cubic cerium dioxide (CeO2) in #225, fluorite structure, uniaxial tension along [110], all other stress components relaxed
functional: DFT (r2SCAN)
remark: past the first instability in r2SCAN
minimum eigenvalue of the acoustic tensor at 15% tensile strain: 15.4 GPa
minimum eigenvalue of the acoustic tensor at 22.5% tensile strain: -10.3 GPa

a free-standing (101) film of 8 cation layers cut from polar orthorhombic (Pca21) ZrO2, polar axis c, with 1 × (F⁻ added on the positive face and O replaced by F on the negative face) per 37 Å² cell
functional: r²SCAN on r²SCAN+rVV10 geometries
remark: not checked against measurements
surface energy (mean of both faces, relative to the crystal and free HF and H2O at 0 K): 0.99 J/m²
relative energy ΔE with the bulk m-phase (P21/c) and isolated HF and H2O at 0 K as reference states: 336.9 meV per cation
bulk energy of the parent phase with respect to monoclinic P21/c bulk: 50.0 meV per cation
formation energy per surface charge pair from the bare film and HF, with H2O as byproduct (negative values are favorable): -4.209 eV
E_vac(P+ face) − E_vac(P− face): -0.67 eV

the reaction SiH2Cl2* → SiH2Cl* + Cl* on Mo(110)
functional: optB88-vdW//rev-vdW-DF2
remark: the same calculation in rev-vdW-DF2 missed its lab check; it probably has a faster way to split
activation energy (E_a) relative to the adsorbed reactant state: 0.01 eV
transition-state energy relative to the gas-phase reactant: -2.42 eV

180° ferroelectric domain wall parallel to (110) in the polar orthorhombic (Pca2_1) phase of Hf0.5Zr0.5O2, with the tetragonal pattern kept and the polar layers in register, cations ordered in planes that alternate along b
functional: DFT (PBEsol)
remark: not checked against measurements
domain wall energy: 315.6 mJ/m²
E_b for whole-wall migration by one step, oxygen staying within its cation tetrahedron: 59.2 mJ/m²
change in polarization across the wall, with oxygen staying in its cation tetrahedron: 109.1 μC/cm2

oxidative attack by aqueous peroxyacetic acid on the Ge–H bond of the Ge model cluster Ge(GeH3)2F-H, extra explicit H2O: 3, etchant: 1 M, path: alternative to the lowest found, mechanism: one-step oxidation
functional: ωB97M-V/SMD//B3LYP-D4
remark: this method missed its lab check; probably too high, as this functional overestimates saddles with a long O-O bond; ωB97M-V's barriers for Ge and SiGe are far above those from measured etch rates
Gibbs energy of activation at 25 °C taken as the largest increase from the reactants or any preceding minimum: 128.8 kJ/mol

bare Rh(111) surface, C atom (bonded to 2 C and N, and to Rh of the surface) of intact adsorbed aniline, 1.01 nm⁻² coverage
functional: r²SCAN on r²SCAN+rVV10 geometries
ground-state partial charge on C from Bader analysis: 0.25 e
final-state partial charge on C from Bader analysis, including the charge of the core hole: -0.81 e
Bader electrons gained by the adsorbate upon core-hole creation (overestimates the charge transfer): 0.90

wurtzite aluminum nitride, germanium diffusing interstitially, path: the lowest for long-range travel within one plane, charge 0
functional: DFT (r2SCAN)
remark: a rival form or path lies close; not checked against measurements
lowest principal value of the elastic dipole difference, saddle point minus orientation-averaged ground state (positive = expansive): -15.7 eV
intermediate principal value of the saddle-point elastic dipole tensor relative to the orientation-averaged ground state (positive = expansive): -1.3 eV
largest eigenvalue of ΔP_ij = P_ij(saddle) − ⟨P_ij(ground state)⟩ averaged over orientations (positive for lattice expansion): 15.3 eV

trigonal ditantalum nitride (Ta2N) in #164, random distribution of Al on the Ta sublattice, 9% of Ta sites, equivalent to 6.1 per 100 total lattice sites
functional: DFT (PBEsol)
N(E_F): 0.38 states/(eV atom)

TaN(001)/a-Al2O3/TaN(001) sandwich structure, interface #2
functional: DFT (r2SCAN)
remark: one small model of the interface; the same calculation in HSE06 failed its lab check
barrier for electron emission from the metal Fermi level to the oxide conduction band edge: 0.66 eV

bare non-crystalline InGaZnO4, surface Ga atom (bonded to 3 O; 1.3 Å below the adsorbate-free surface's top heavy atom) beside reacted AlMe2Cl (split into CH3AlCl (on O) and CH3 (on O)), 0.86 nm⁻² coverage
functional: r²SCAN ΔSCF on r²SCAN+rVV10 geometries
remark: its lab check passed, but had no case like this; one small patch, and a learned potential made the glass; other products may be lower
Ga 2p3/2 BE shift from the substrate signal: 0.42 eV
Ga 2p3/2 core-level shift excluding final-state screening, relative to the same line of the substrate: 0.72 eV
relaxation contribution to the Ga 2p3/2 chemical shift with respect to the substrate peak: -0.30 eV

zinc blende gallium arsenide, substitutional hafnium on the gallium site, +1 charge state, 1 × 10²⁰ defects per cm³, at 300 K within the relaxation time approximation, excluding scattering by free carriers
functional: r²SCAN + T-matrix and Boltzmann transport
remark: this method missed its lab check on dopants that give free carriers; the defect's scattering is probably a little low
frequency at which the cumulative κ_L reaches 50% of its total: 1.5 THz
phonon MFP at 50% thermal conductivity accumulation: 110 nm

H-terminated 4H-SiC(000-1) with bilayer steps, reaction NH3(g) + H* → NH2* + H2(g) (exchange with a surface group; the two bonds swap partners) at a surface Si atom at a step's edge, surface cell area 2.62 nm²
functional: RPBE//r²SCAN+rVV10
remark: not checked against measurements
E_ads before reaction (negative = bound): 0.03 eV
ΔE_rxn from the separated reactants to the separated products: 0.00 eV
E(adsorbed products) − E(separated reactants), before desorption: 0.03 eV
desorption energy of the gas-phase product: -0.03 eV